orthorhombic tungsten diphosphide, W-site Mn, site fraction 1/12; GGA-PBEsol; density of states within about 0.4 eV of the Fermi level 0.206 states/eV per atom; spin polarisation near the Fermi level 7.66 %; net spin moment of the cell 0.754 μB; largest spin moment on one atom 0.786 μB
Au₂₃AgNb₈ [I4mm, No. 107]; HSE; density of states within about 0.4 eV of the Fermi level 0.456 states/eV per atom
PdYBa₂O₆ [Fm3̄m, No. 225]; HSE03; density of states within about 0.4 eV of the Fermi level 0.760 states/eV per atom
Nb₄LaLi₃O₁₂ [Im3̄, No. 204], Li-site Ag, site fraction 1/6; HSE; density of states within about 0.4 eV of the Fermi level 0.161 states/eV per atom
InSn₂Ni₃ [Cmcm, No. 63]; GGA-PBEsol; density of states within about 0.4 eV of the Fermi level 0.508 states/eV per atom
ZnRh₆Ir [P4/mmm, No. 123]; LDA; density of states within about 0.4 eV of the Fermi level 1.086 states/eV per atom
AlPt₂ScCa [I4̄m2, No. 119], neutral Al-on-Sc antisite, calculated in a cell of 25 atoms; r²SCAN; density of states within about 0.4 eV of the Fermi level 0.499 states/eV per atom
L12 Ni₃Ge; HSE (remark: doubtful: the average over energy may be far from the value at the Fermi level itself, and can even change the other way); density of states within about 0.4 eV of the Fermi level 0.437 states/eV per atom
Zr3IrRhNiAl3 [P3], neutral Al vacancy, 27-atom cell; GGA-PBEsol; density of states within about 0.4 eV of the Fermi level 0.584 states/eV per atom
AgCuZn₂ [Imma, No. 74]; r2SCAN+SOC; density of states within about 0.4 eV of the Fermi level 0.253 states/eV per atom
AgSr₅O₆ [C2/m, No. 12]; GAM; density of states within about 0.4 eV of the Fermi level 0.424 states/eV per atom
In₅PdY₃ [P31m, No. 157]; N12; density of states within about 0.4 eV of the Fermi level 0.377 states/eV per atom